Simulation summary

We ran RPA@r2SCAN on NbW2B6 in R-3m, rhombohedral and found that its ΔEf is -0.30 eV/atom.
We ran r2SCAN+SOC on HfPtCuIn in F-43m, cubic and found that its ΔEf is -0.61 eV/atom.
We ran MACE-MPA-0+D3(BJ) (machine-learned potential) on ordered AlTeBr0.25Cl0.25I0.5 in P1, triclinic and found that its ΔEf is -0.77 eV/atom.
We ran HSE06 on Rb2InBiI6 in Fm-3m, cubic and found that its ΔEf is -1.02 eV/atom.
We ran SevenNet-0+D3(BJ) (machine-learned potential) on Bi2SnO5 in Cmc21 and found that its ΔEf is -1.44 eV/atom.
We ran LDA on ordered WTe0.75S1.25 in Cm, monoclinic (remark: doubtful: it includes the strain energy of another functional's geometry) and found that its ΔEf is -0.64 eV/atom.
We ran HSE06 on Ge9C in Imm2, orthorhombic (remark: doubtful: it includes the strain energy of another functional's geometry) and found that its ΔEf is 0.23 eV/atom.
We ran LDA on ordered Mg0.25Zn0.75O in Cmcm, orthorhombic (remark: doubtful: it includes the strain energy of another functional's geometry) and found that its ΔEf is -1.88 eV/atom.
We ran HSE06 on ZrAuZn2 in F-43m (remark: doubtful: it includes the strain energy of another functional's geometry) and found that its ΔEf is -0.37 eV/atom.
We ran PBEsol on MgZr2Sn in I4/mmm, tetragonal and found that its ΔEf is -0.37 eV/atom.
When Mg8Pt2Ni in C2/m, monoclinic is calculated with SOGGA (remark: doubtful: it includes the strain energy of another functional's geometry), the ΔEf is -0.34 eV/atom.
We ran r2SCAN on Ca2Pd6Sb in C2/m, monoclinic and found that its ΔEf is -0.64 eV/atom.
When Al2Se2Te in I4_1md, tetragonal is calculated with HSE06, the ΔEf is -0.88 eV/atom.
When Sc4PTeS2 in Imma, orthorhombic is calculated with r2SCAN, the ΔEf is -1.71 eV/atom.
When Hf5Fe4Ga in P4/mmm, tetragonal is calculated with PET-OMat-S (machine-learned potential), the ΔEf is -0.33 eV/atom.
We ran LDA on CaMg2Cu4 in I4/mmm (remark: doubtful: it includes the strain energy of another functional's geometry) and found that its ΔEf is -0.03 eV/atom.
When PtAgGa2 in Pmc2_1, orthorhombic is calculated with SevenNet-l3i5 (machine-learned potential), the ΔEf is -0.36 eV/atom.
When ZrAuGa in Pnma, orthorhombic is calculated with r2SCAN+D3(BJ)-ATM, the ΔEf is -0.68 eV/atom.
When ordered ZnS0.2Se0.4Te0.4 in I-4m2, tetragonal is calculated with PET-OMAD-S (machine-learned potential), the ΔEf is -0.57 eV/atom.
When Ni5Zn2As in I4/mmm is calculated with rMS-RPBEl (remark: doubtful: it includes the strain energy of another functional's geometry), the ΔEf is -0.20 eV/atom.
We ran vdW-DF3-opt2 on SrGa2Te4 in Cccm, orthorhombic and found that its ΔEf is -0.73 eV/atom.
When Al4B2N2As3P in P1 is calculated with LAK (remark: doubtful: it includes the strain energy of another functional's geometry), the ΔEf is -0.49 eV/atom.
We ran r2SCAN+SOC on Bi5Sb7 in Cm (remark: doubtful: it includes the strain energy of another functional's geometry) and found that its ΔEf is 0.02 eV/atom.
When Li2O in P42/mnm is calculated with LDA (remark: doubtful: it includes the strain energy of another functional's geometry), the ΔEf is -1.96 eV/atom. As measured, Li2O (antifluorite, Fm-3m) has a formation enthalpy of -598.73 kJ/mol (298 K).